Simulation summary

With r2SCAN+rVV10, we obtain for the reaction Mo(cht)(CO)3 → C10H7MoO3* + H* (by C-H scission, on the surface's metal atoms; Mo(cht)(CO)3 = tricarbonyl(cycloheptatriene)molybdenum) at a full inhibitor layer of pyridine (bound by pyridine → C5H4N* + ½ H2; 4.5 per nm²), less one molecule per cell, on bare (100) face of TiN (in-plane cell area 1.78 nm²) (remark: not checked against measurements; its electronic state is in doubt) an Ea from the adsorbed state of 2.35 eV.

With ωB97M-V//r2SCAN+rVV10, we obtain for dichlorodimethylsilane adsorbed on OH-terminated amorphous HfO2 (6.7 OH nm⁻²) (in-plane cell area 1.19 nm²) (remark: not checked against measurements; includes a rearrangement of the surface; one patch of a glass that a learned potential made; the adsorbed molecule has a nearly broken bond) an energy change on adsorption of the intact molecule (negative if bound) of -0.95 eV.

Calculations on the reaction C4H9S* → C4H9* + S* at a full inhibitor layer of butanethiol (bound by BuSH → C4H9S* + ½ H2; 6.1 per nm²) on clean W(110) surface (in-plane cell area 1.48 nm²) with transition-state theory on optB88-vdW//r2SCAN+rVV10 (remark: r2SCAN+rVV10 missed its lab check on layers' densities and losses; the products may lie far above their lowest places; with estimated vibrations) yield a log10 of the back-reaction rate constant in s⁻¹ at 250 °C of 6.1.

With r2SCAN+rVV10, we obtain for the reaction Hf(NMe2)4 → C8H23HfN4* + H* (by C-H scission; Hf(NMe2)4 = tetrakis(dimethylamido)hafnium) at a full inhibitor layer of phenol (bound by phenol → C6H5O* + ½ H2; 2.5 per nm²) on clean Ru(0001) surface (in-plane cell area 1.57 nm²) an interatomic distance between the reacting carbon and hydrogen atoms at the transition state of 1.51 angstrom, an interatomic distance between the reacting hydrogen and ruthenium atoms at the transition state of 1.90 angstrom and an interatomic distance between the reacting carbon and ruthenium atoms at the transition state of 3.38 angstrom.

With transition-state theory on ωB97M-V//r2SCAN+rVV10, we obtain for the reaction Ru(tmm)(CO)3 → Ru(tmm)(CO)2* + CO (Ru(tmm)(CO)3 = tricarbonyl(trimethylenemethane)ruthenium) at a full inhibitor layer of phenylphosphonic acid (bound by PhPO3H2 + OH* → PC6H6O3* + H2O; 3.4 per nm²) on OH-terminated amorphous SiO2 (4.1 OH nm⁻²) (1.45 nm² supercell, gas pressure 10 Pa) (remark: not checked against measurements; from a constrained structure, not a true saddle; one patch of a glass that a learned potential made; the final products' energy is unknown; the slab has a lower form; with estimated vibrations) a log10(net TOF / s⁻¹) at 150 °C, without competing reactions of -63.1, a log10(net TOF / s⁻¹) at 250 °C, without competing reactions of -51.4 and a log10(net TOF / s⁻¹) at 350 °C, without competing reactions of -43.4.

With transition-state theory on rev-vdW-DF2//r2SCAN+rVV10, we obtain for dimethylbis(methylcyclopentadienyl)hafnium adsorbed on clean Cu(111) surface (in-plane cell area 1.48 nm²) (remark: this method missed its lab check on desorption) an activation energy for molecular desorption from the Arrhenius equation at 250 °C of 0.79 eV, a log10 of the rate coefficient for molecular desorption in s⁻¹ at 150 °C of 7.6, a log10 of the rate coefficient for molecular desorption in s⁻¹ at 250 °C of 9.4, a log10 of the rate coefficient for molecular desorption in s⁻¹ at 350 °C of 10.6 and a log10 of the rate coefficient for molecular desorption in s⁻¹ at 450 °C of 11.5.